When MnP-type tungsten phosphide is calculated with r2SCAN, the W 5d orbital occupancy per atom is 5.2, the W 5d-band center vs. E<sub>F</sub> (occupied states) is -3.67 eV, the P 3p orbital occupancy per atom is 3.5 and the P 3p-band center vs. E<sub>F</sub> (occupied states) is -5.29 eV. When K<sub>3</sub>MoO(SH)S<sub>3</sub> (Pmn2<sub>1</sub>) is calculated with r2SCAN+rVV10, the K 3p orbital occupancy per atom is 6.0, the VBM-referenced center of mass of the occupied K 3p partial DOS is -12.38 eV, the Mo 4d orbital occupancy per atom is 4.4, the VBM-referenced center of mass of the occupied Mo 4d partial DOS is -3.53 eV, the O 2p orbital occupancy per atom is 4.7 and the VBM-referenced center of mass of the occupied O 2p partial DOS is -3.54 eV. When TiMoGe<sub>4</sub> (Cmmm) is calculated with r2SCAN, the Ti 3d orbital occupancy per atom is 3.0, the Ti 3d-band center vs. E<sub>F</sub> (occupied states) is -1.50 eV, the Mo 4d orbital occupancy per atom is 5.5, the Mo 4d-band center vs. E<sub>F</sub> (occupied states) is -2.21 eV, the Ge 4s orbital occupancy per atom is 1.4 and the Ge 4s-band center vs. E<sub>F</sub> (occupied states) is -8.30 eV. When Bi<sub>2</sub>N<sub>2</sub>Se<sub>3</sub> (P-1) is calculated with r2SCAN+rVV10, the Se 4p orbital occupancy per atom is 4.5 and the VBM-referenced center of mass of the occupied Se 4p partial DOS is -2.02 eV. We ran r2SCAN on silver zinc pyrophosphate (P4<sub>2</sub>/mnm) and found that its Ag 4d orbital occupancy per atom is 10, its VBM-referenced center of mass of the occupied Ag 4d partial DOS is -0.88 eV, its Zn 3d orbital occupancy per atom is 9.9, its VBM-referenced center of mass of the occupied Zn 3d partial DOS is -4.57 eV, its P 3p orbital occupancy per atom is 1.1 and its VBM-referenced center of mass of the occupied P 3p partial DOS is -6.01 eV. We ran r2SCAN+rVV10 on C<sub>19</sub>H<sub>14</sub>F<sub>2</sub>O<sub>5</sub> (P-1) and found that its C 2p orbital occupancy per atom is 2.6, its VBM-referenced center of mass of the occupied C 2p partial DOS is -5.72 eV, its H 1s orbital occupancy per atom is 0.7, its VBM-referenced center of mass of the occupied H 1s partial DOS is -6.22 eV, its O 2p orbital occupancy per atom is 4.3 and its VBM-referenced center of mass of the occupied O 2p partial DOS is -5.47 eV. When AsPO<sub>5</sub> (P2<sub>1</sub>2<sub>1</sub>2<sub>1</sub>) is calculated with r2SCAN, the O 2p orbital occupancy per atom is 4.9 and the VBM-referenced center of mass of the occupied O 2p partial DOS is -3.17 eV. When ZrSnSe<sub>2</sub>S<sub>2</sub> (Pmn2<sub>1</sub>) is calculated with r2SCAN+rVV10, the S 3p orbital occupancy per atom is 4.6 and the VBM-referenced center of mass of the occupied S 3p partial DOS is -2.18 eV.